DFT results

Calculations on Pt$_4$Hf$_3$Sb$_4$ (P$\bar{4}$3m, cubic) with r²SCAN yield a mass density of 11.84 g cm⁻³, a decomposition energy ΔE$_d$ (compound minus competing phases) of 35 meV atom⁻¹ and a cohesive energy per atom of 5.65 eV atom⁻¹. With r²SCAN, we obtain for B27-titanium monoboride a mass density of 4.60 g cm⁻³, a decomposition energy ΔE$_d$ (compound minus competing phases) of -19 meV atom⁻¹, a cohesive energy per atom of 6.33 eV atom⁻¹ and a N(E$_F$) of 0.45 per eV per atom. As measured, TiB (Pnma) has a density of 4.565 g/cm³ (X-ray density) and a cohesive energy of 279 kcal/mol (298 K). With r²SCAN, we obtain for Cu3Au-type Rh$_3$Hf a mass density of 13.49 g cm⁻³, a decomposition energy ΔE$_d$ (compound minus competing phases) of -96 meV atom⁻¹ and a N(E$_F$) of 0.80 per eV per atom. Calculations on SrZrO3 (Pnma) with r²SCAN yield a mass density of 5.42 g cm⁻³, a decomposition energy ΔE$_d$ (compound minus competing phases) of -38 meV atom⁻¹ and a cohesive energy per atom of 6.78 eV atom⁻¹. In the lab, SrZrO3 (Pnma) shows a density of 5.48 g/cm³. Calculations on InAg$_2$Gd (Fm$\bar{3}$m, cubic) with r²SCAN yield a mass density of 9.47 g cm⁻³, a decomposition energy ΔE$_d$ (compound minus competing phases) of -17 meV atom⁻¹, a cohesive energy per atom of 3.42 eV atom⁻¹ and a N(E$_F$) of 0.33 per eV per atom. Calculations on NiNbB$_2$ (Pnma, orthorhombic) with r²SCAN yield a mass density of 7.52 g cm⁻³, a decomposition energy ΔE$_d$ (compound minus competing phases) of -34 meV atom⁻¹, a cohesive energy per atom of 6.52 eV atom⁻¹ and a N(E$_F$) of 0.23 per eV per atom. With r²SCAN+rVV10, we obtain for Cd$_6$Ba$_{11}$Sb$_{12}$ (C2/m, monoclinic) a mass density of 5.78 g cm⁻³, a decomposition energy ΔE$_d$ (compound minus competing phases) of -2 meV atom⁻¹ and a cohesive energy per atom of 3.32 eV atom⁻¹. Calculations on KLiS (P4/nmm) with r²SCAN+rVV10 yield a mass density of 2.04 g cm⁻³, a decomposition energy ΔE$_d$ (compound minus competing phases) of -51 meV atom⁻¹ and a cohesive energy per atom of 3.32 eV atom⁻¹. Calculations on Ni$_4$La$_2$GeP$_3$ (P4mm, tetragonal) with r²SCAN yield a mass density of 7.08 g cm⁻³, a decomposition energy ΔE$_d$ (compound minus competing phases) of 34 meV atom⁻¹, a cohesive energy per atom of 5.03 eV atom⁻¹ and a N(E$_F$) of 0.46 per eV per atom. With r²SCAN, we obtain for La5AgS8 (I-4) a mass density of 5.28 g cm⁻³, a decomposition energy ΔE$_d$ (compound minus competing phases) of 28 meV atom⁻¹ and a cohesive energy per atom of 5.54 eV atom⁻¹. With r²SCAN+rVV10, we obtain for CdAg$_2$GeTe$_4$ (I$\bar{4}$, tetragonal) a mass density of 5.97 g cm⁻³, a decomposition energy ΔE$_d$ (compound minus competing phases) of 6 meV atom⁻¹ and a cohesive energy per atom of 2.89 eV atom⁻¹. Calculations on copper ditelluride (C2/m, monoclinic) with r²SCAN+rVV10 yield a mass density of 7.39 g cm⁻³, a decomposition energy ΔE$_d$ (compound minus competing phases) of 29 meV atom⁻¹, a cohesive energy per atom of 3.06 eV atom⁻¹ and a N(E$_F$) of 0.45 per eV per atom.